V$_{5}$Cr$_{3}$ (space group P4/mmm, no. 123) / r²SCAN / mean Bader basin volume V$_{Bader}$ of V 11.9 Å3 / mean Bader basin volume V$_{Bader}$ of Cr 13.8 Å3
NbMnPd$_{4}$ (space group C2/m, no. 12) / r²SCAN / mean Bader basin volume V$_{Bader}$ of Nb 13.4 Å3 / mean Bader basin volume V$_{Bader}$ of Mn 11.3 Å3 / mean Bader basin volume V$_{Bader}$ of Pd 16.7 Å3
Ca2Ni2Sn (space group Immm) / r²SCAN / mean Bader basin volume V$_{Bader}$ of Ca 14.4 Å3 / mean Bader basin volume V$_{Bader}$ of Ni 21.6 Å3 / mean Bader basin volume V$_{Bader}$ of Sn 31.2 Å3
LaIrSn3 (space group Pmn21) / r²SCAN / mean Bader basin volume V$_{Bader}$ of La 23.6 Å3 / mean Bader basin volume V$_{Bader}$ of Ir 26.0 Å3 / mean Bader basin volume V$_{Bader}$ of Sn 26.3 Å3
CaAl$_{3}$AmO$_{7}$ (space group P2$_{1}$, no. 4) / r²SCAN / mean Bader basin volume V$_{Bader}$ of Ca 12.7 Å3 / mean Bader basin volume V$_{Bader}$ of Al 3.5 Å3 / mean Bader basin volume V$_{Bader}$ of Am 17.8 Å3 / mean Bader basin volume V$_{Bader}$ of O 16.1 Å3
NaCmNb$_{4}$O$_{12}$ (space group I4/mmm, no. 139) / r²SCAN / mean Bader basin volume V$_{Bader}$ of Na 8.4 Å3 / mean atomic basin volume of curium from Bader analysis 16.4 Å3 / mean Bader basin volume V$_{Bader}$ of Nb 8.9 Å3 / mean Bader basin volume V$_{Bader}$ of O 14.6 Å3
Sc6Si2Bi (space group Immm) / r²SCAN / mean Bader basin volume V$_{Bader}$ of Sc 16.0 Å3 / mean Bader basin volume V$_{Bader}$ of Si 28.6 Å3 / mean Bader basin volume V$_{Bader}$ of Bi 41.2 Å3
Ba$_{8}$IrPt$_{2}$Ag (space group P2/m, no. 10) / r²SCAN / mean Bader basin volume V$_{Bader}$ of Ba 42.0 Å3 / mean Bader basin volume V$_{Bader}$ of Ir 49.0 Å3 / mean Bader basin volume V$_{Bader}$ of Pt 48.8 Å3 / mean Bader basin volume V$_{Bader}$ of Ag 53.6 Å3